Calculated properties

DFT (r2SCAN) run on orthorhombic B4Ir5Y2 (Cmmm) finished: modulus of rigidity (G) = 113 GPa, Young modulus = 288 GPa
DFT (r2SCAN) run on tetragonal LaMnOSb (P4/nmm) finished: modulus of rigidity (G) = 37 GPa, Young modulus = 92 GPa
r2SCAN+U run on cubic Ba2MnO6Rh (Fm-3m) finished: modulus of rigidity (G) = 57 GPa, Young modulus = 148 GPa
DFT (r2SCAN) run on trigonal AgP2S6Sc (P-31c) finished: modulus of rigidity (G) = 12 GPa, Young modulus = 30 GPa
DFT (r2SCAN) run on KInF4 (Cmcm) finished: modulus of rigidity (G) = 20 GPa, Young modulus = 53 GPa
r2SCAN+rVV10 run on cubic PrSbTeTh (F-43m) finished: modulus of rigidity (G) = 45 GPa, Young modulus = 112 GPa
DFT-PBE run on tetragonal Cr2MoSi6 (I4/mmm), spin polarisation off finished: modulus of rigidity (G) = 173 GPa, Young modulus = 402 GPa
DFT (r2SCAN) run on hexagonal lithium bromide (LiBr) (P63/mmc) finished: modulus of rigidity (G) = 16.6 GPa, Young modulus = 42 GPa [measured: LiBr (NaCl structure, Fm-3m): Young's modulus = 37.67 GPa (polycrystal, 298 K, Voigt-Reuss-Hill average of single-crystal constants, from single-crystal elastic constants); LiBr (rock salt, Fm-3m): shear modulus = 15.06 GPa (295 K, Hill average of single-crystal elastic constants, ultrasonic pulse)]
DFT (r2SCAN) run on cubic Gd2IrRh (Fm-3m) finished: modulus of rigidity (G) = 39.9 GPa, Young modulus = 108 GPa
DFT (r2SCAN) run on orthorhombic Ni3Sn (Pmmn) finished: modulus of rigidity (G) = 67 GPa, Young modulus = 179 GPa
DFT (r2SCAN) run on ScTiNi2Sn (P4/mbm) finished: modulus of rigidity (G) = 60.3 GPa, Young modulus = 156 GPa
DFT (r2SCAN) run on SrZn2Sb2 (P-3m1) finished: modulus of rigidity (G) = 19 GPa, Young modulus = 51 GPa
r2SCAN+rVV10 run on monoclinic F4LiOTa (C2) finished: modulus of rigidity (G) = 20 GPa, Young modulus = 50.6 GPa
r2SCAN+rVV10 run on hexagonal LaPtSb (P63mc) finished: modulus of rigidity (G) = 36 GPa, Young modulus = 95 GPa
DFT (r2SCAN) run on CdZnV2O6 (P-1) finished: modulus of rigidity (G) = 36 GPa, Young modulus = 96 GPa
r2SCAN+rVV10 run on tetragonal AuCd2InTe4 (I-42m) finished: modulus of rigidity (G) = 14.5 GPa, Young modulus = 39.4 GPa
DFT (r2SCAN) run on osbornite (titanium mononitride) finished: modulus of rigidity (G) = 202.3 GPa, Young modulus = 495 GPa [measured: shear modulus = 176.2 GPa, Young's modulus = 345 GPa]
r2SCAN+U run on tetragonal CsF4Mn (P4/n) finished: modulus of rigidity (G) = 20 GPa, Young modulus = 51 GPa
DFT-PBE run on hexagonal AuInTb (P-62m) finished: modulus of rigidity (G) = 38.7 GPa, Young modulus = 101 GPa
DFT (r2SCAN) run on tetragonal IrZr2 (I4/mcm) finished: modulus of rigidity (G) = 34 GPa, Young modulus = 93 GPa
DFT (r2SCAN) run on rhombohedral Bi4Nd3Pd3 (R3) finished: modulus of rigidity (G) = 34 GPa, Young modulus = 89 GPa
DFT (r2SCAN) run on hexagonal Fe3SiTi2 (P63/mmc) finished: modulus of rigidity (G) = 112 GPa, Young modulus = 274 GPa
DFT (r2SCAN) run on hexagonal Mn2Sb3V (P63/mcm) finished: modulus of rigidity (G) = 34 GPa, Young modulus = 88 GPa
DFT (r2SCAN) run on monoclinic FNRe (P21/c) finished: modulus of rigidity (G) = 99 GPa, Young modulus = 256 GPa
DFT (r2SCAN) run on orthorhombic B3Ca4NaO9 (Ama2) finished: modulus of rigidity (G) = 45 GPa, Young modulus = 115 GPa
DFT (r2SCAN) run on V3Cr2Al2C3 (R-3m), no spin finished: modulus of rigidity (G) = 148 GPa, Young modulus = 359 GPa
DFT (r2SCAN) run on hexagonal Br2LiY (P63/mmc) finished: modulus of rigidity (G) = 29 GPa, Young modulus = 70 GPa
DFT (r2SCAN) run on TiVIn2 (P4/mmm), no spin finished: modulus of rigidity (G) = 64 GPa, Young modulus = 163 GPa
r2SCAN+U run on orthorhombic CoO6Pt3 (Cmmm) finished: modulus of rigidity (G) = 81.5 GPa, Young modulus = 218 GPa
DFT (r2SCAN) run on cubic F6InNaTl2 (Fm-3m) finished: modulus of rigidity (G) = 23 GPa, Young modulus = 59 GPa
DFT (r2SCAN) run on LuRh3In2 (P-3m1) finished: modulus of rigidity (G) = 54.9 GPa, Young modulus = 148 GPa
DFT-PBE run on tetragonal Cu2Ge2La (I4/mmm) finished: modulus of rigidity (G) = 50.9 GPa, Young modulus = 129 GPa